DFT results

We ran rev-vdW-DF2//r2SCAN+rVV10 on the reaction Si(nPr)(OMe)3 → C6H15O3Si* + H* (by C-H scission; Si(nPr)(OMe)3 = trimethoxy(propyl)silane) on bare Ru(0001) (1.01 nm² cell) (remark: not checked against measurements) and found that its reaction energy before product desorption, relative to the separated reactants, with the surface annealed is -1.81 eV.
When the reaction CH2C(CH2)N* → CH2C(CH)N* + H* on Si-terminated TaSi2(10-12) is calculated with r2SCAN+rVV10//rev-vdW-DF2 (remark: not checked against measurements), the reaction energy relative to isolated adsorbed species, without coadsorbate interactions is -0.03 eV.
When the reaction Si-N + H2O → Si-OH + H-N of one molecule with one Si-N bond in amorphous SiBCN with 8 at.% H (Si28B24N54C8H10 model) (at one 1.86 Å bond picked for a low transition state, with the attacked Si bonded to 3 N and 1 C, and the leaving N to 3 Si at angles of 107° and 119° to the bond) is calculated with r2SCAN+rVV10 (remark: this method missed its lab check on reaction energies; the glass is a bond-switching model; this glass's gap and easiest reactions may be those of defects), the energy of the product minus that of the free molecule plus the empty glass is -1.86 eV.
We ran rev-vdW-DF2//r2SCAN+rVV10 on the reaction [CH3O]* + Ru(tmm)(CO)3 → [CH3O]Ru(tmm)(CO)2* + CO (Ru(tmm)(CO)3 = tricarbonyl(trimethylenemethane)ruthenium) at a full inhibitor layer of trimethoxy(propyl)silane (bound by Si(nPr)(OMe)3 → SiC5H13O2* + CH3O*; 1.3 per nm²) on clean C54-TiSi2(001) surface (1.57 nm² cell) (remark: not checked against measurements; other bonds change too; the by-product is still bonded; the slab has a lower form) and found that its ΔE (separated reactants → intermediate with by-product still attached) is 0.41 eV.
When the etch step (*O)(*Si)(*SiH)SiH + H(g) → (*Si)(*SiH)SiH2 + *O• (H• breaking the Si-O back bond, from the Si side; O inserted in one of its back bonds) on H-Si(100) surface (2×1, 1 H on each dimer atom) (1.18 nm² cell) is calculated with RPBE//r2SCAN+rVV10 (remark: not checked against measurements; other bonds change too), the energy change on forming the product from the separated reactants is -0.48 eV.
When the reaction Ni(tmeda)Cl2* + BH2* → Ni(tmeda)Cl* + BH2Cl* on Ni(111) (tmeda: tetramethylethylenediamine) is calculated with r2SCAN+rVV10//rev-vdW-DF2 (remark: this method puts whole depositions too far uphill), the reaction energy relative to isolated adsorbed species, without coadsorbate interactions is -0.73 eV.
When the reaction [C2H3O2]* + WF6 → F* + [C2H3O2]WF5 at a full inhibitor layer of acetic acid (bound by AcOH + NH2* → C2H3O2* + NH3; 4.3 per nm²), less one molecule per cell, on amorphous Si3N4 with 4.3 NH2 and 4.3 NH per nm² (1.16 nm² cell) is calculated with HSE06-D3(BJ)//r2SCAN+rVV10 (remark: not checked against measurements; its edge-sharing tetrahedra may be unusually reactive; one patch of a glass that a learned potential made; the slab has a lower form), the reaction energy between isolated reactants and isolated products is -0.03 eV.
We ran optB88-vdW//rev-vdW-DF2 on the reaction MoHCp2* → MoCp2* + H* on Mo/N-terminated β-Mo2N(001) (remark: this method puts whole depositions too far uphill) and found that its reaction energy relative to isolated adsorbed species, without coadsorbate interactions is -0.14 eV.
When the reaction Al(N(CH3)2)Cl* → Al(N(CH3)2)* + Cl* on Al-terminated θ-CuAl2(001) is calculated with optB88-vdW//rev-vdW-DF2 (remark: this method puts whole depositions too far uphill), the reaction energy relative to isolated adsorbed species, without coadsorbate interactions is 0.59 eV.
When CH3N* → CH2N* + H* on the Si-terminated CoSi2(111) surface is calculated with rev-vdW-DF2 (remark: not checked against measurements), the reaction energy relative to isolated adsorbed species, without coadsorbate interactions is -0.15 eV.
We ran optB88-vdW//rev-vdW-DF2 on the dissociation of adsorbed CH3O into adsorbed CH3 and O on the Al/Ni-terminated NiAl(110) surface (remark: not checked against measurements) and found that its reaction energy relative to isolated adsorbed species, without coadsorbate interactions is -0.22 eV.
We ran r2SCAN+rVV10 on the reaction Si-O + H2O → Si-OH + H-O of one molecule with one Si-O bond in glassy SiO2 (at one 1.62 Å bond picked as typical, with the attacked Si bonded to 4 O, and the leaving O to 2 Si at an angle of 128° to the bond) (remark: this method missed its lab check on reaction energies; a learned potential made the glass) and found that its energy of the product minus that of the free molecule plus the empty glass is 0.52 eV.
We ran rev-vdW-DF2 on the elementary step NH3* + * → NH2* + H* on Mo(321) (remark: not checked against measurements) and found that its reaction energy relative to isolated adsorbed species, without coadsorbate interactions is -1.30 eV.
We ran r2SCAN+rVV10//rev-vdW-DF2 on CH2CN* → CH2* + CN* on Co/Si-terminated CoSi(100) (remark: not checked against measurements; the slab's lower magnetic state isn't used) and found that its reaction energy relative to isolated adsorbed species, without coadsorbate interactions is 0.18 eV.
We ran rev-vdW-DF2 on SiH4* dissociation into SiH3* and H* on the Si-terminated (112) surface of tetragonal MoSi2 with 7.3 preadsorbed O atoms per nm² (1.24 nm² cell) (remark: not checked against measurements; the surface itself rearranges; the layer rearranges into a lower form than its reference; the layer has a lower arrangement that the search missed; may include a further rebuilding of the surface) and found that its reaction energy relative to isolated adsorbed species, without coadsorbate interactions is -1.18 eV.
We ran r2SCAN+rVV10//rev-vdW-DF2 on the reaction Ti(CH3CH(CH3)O)4(NH)* → Ti(CH3CH(CH3)O)4* + NH* on N/Ti-terminated TiN(100) (remark: this method puts whole depositions too far uphill) and found that its reaction energy relative to isolated adsorbed species, without coadsorbate interactions is 0.67 eV.
We ran r2SCAN+rVV10//rev-vdW-DF2 on *RhH(PF3)2 + *H → *Rh(PF3)2 + *H2 on the mixed Al/Rh-terminated RhAl(110) surface (remark: this method puts whole depositions too far uphill) and found that its reaction energy relative to isolated adsorbed species, without coadsorbate interactions is 0.22 eV.
We ran optB88-vdW//r2SCAN+rVV10 on the reaction N-H* + Si2H6 → N-SiH3* + SiH4 on a-Si2N2O surface with 1.7 NH2 nm⁻², 3.4 OH nm⁻² and 3.4 NH nm⁻² (1.18 nm² cell) (remark: not checked against measurements; its edge-sharing tetrahedra may be unusually reactive; one patch of a glass that a learned potential made; the slab has a lower form) and found that its energy of the adsorbed products relative to the separated reactants is -0.85 eV, its reaction energy between isolated reactants and isolated products is -0.54 eV and its energy cost of desorbing the volatile by-product is 0.31 eV.
When the reaction (CH3)2NNH2* → CH3N(CH2)NH2* + H* on Rh(111) is calculated with RPBE//rev-vdW-DF2 (remark: not checked against measurements), the reaction energy relative to isolated adsorbed species, without coadsorbate interactions is -0.10 eV.
We ran optB88-vdW//rev-vdW-DF2 on Pt(111): cyclo[C(CH2)CCHCHCH]* → cyclo[C(CH)CCHCHCH]* + H* (remark: not checked against measurements) and found that its reaction energy relative to isolated adsorbed species, without coadsorbate interactions is 0.33 eV.
When the reaction [CH3S]* + Ru(EtCp)2 → EtCp* + [CH3S]Ru(EtCp) (Ru(EtCp)2 = bis(ethylcyclopentadienyl)ruthenium) at a full inhibitor layer of methanethiol (bound by MeSH → CH3S* + ½ H2; 6.1 per nm²), less one molecule per cell, on pristine Cu(111) (1.48 nm² cell) is calculated with rev-vdW-DF2//r2SCAN+rVV10 (remark: not checked against measurements), the reaction energy between isolated reactants and isolated products is 2.71 eV.
When dissociation of adsorbed N(CH3)3 into adsorbed CH3N(CH2)CH3 and an adsorbed H atom on Ni-terminated δ-Ni2Si(100) (axes b < a < c) is calculated with r2SCAN+rVV10//rev-vdW-DF2 (remark: not checked against measurements), the reaction energy relative to isolated adsorbed species, without coadsorbate interactions is 0.50 eV.
When the reaction Si-C + NH3 → Si-NH2 + H-C of one molecule with one Si-C bond in H-free a-SiO_xC_y with 9 at.% C (cell composition Si42C10O64) (at one 1.97 Å bond picked as typical, with the attacked Si bonded to 3 O and 1 C, and the leaving C to 4 Si at angles of 100°, 110° and 111° to the bond) is calculated with r2SCAN on r2SCAN+rVV10 geometries (remark: the same calculation in r2SCAN+rVV10 missed its lab check on reaction energies; the glass is a bond-switching model; other bonds change too), the energy of the product minus that of the free molecule plus the empty glass is 0.53 eV.
We ran r2SCAN+rVV10 on the reaction Si-O + H2O → Si-OH + H-O of one molecule with one Si-O bond in p-OSG (SiCOH) with 2 CH3 per 3 Si (cell composition Si27C18O45H54) (at one 1.61 Å bond picked for a low transition state, with the attacked Si bonded to 4 O, and the leaving O to 2 Si at an angle of 148° to the bond) (remark: this method missed its lab check on reaction energies; the glass is a bond-switching model) and found that its energy of the product minus that of the free molecule plus the empty glass is -0.24 eV.